Simulation summary

Au2PbP2 (Cmcm), r²SCAN geometry, a < c < b setting by LAK → average Fermi velocity 8.07 ×10⁵ m/s
CaIn (Pm-3m), relaxed using the r2SCAN functional by LAK (remark: the lattice has imaginary phonons at 295 K in one or more functionals) → average Fermi velocity 10.5 ×10⁵ m/s
Ba7Al13 (P-3m1), relaxed using the r2SCAN functional by HSE06 → average Fermi velocity 6.64 ×10⁵ m/s
CsHg (P-1), r2SCAN structure, axes a < b < c by PBEsol → average Fermi velocity 3.42 ×10⁵ m/s
Li2CuAs (P63/mmc), relaxed using the r2SCAN functional by PBEsol → average Fermi velocity 6.52 ×10⁵ m/s
LuPt2Si2 (I4/mmm), r2SCAN structure by r2SCAN+SOC → average Fermi velocity 5.90 ×10⁵ m/s
Au2Ga (Cmc21), r2SCAN structure, axes a < c < b by r²SCAN → average Fermi velocity 8.93 ×10⁵ m/s
LaAg2 (Imma), r2SCAN structure, axes a < b < c by PBEsol → average Fermi velocity 4.37 ×10⁵ m/s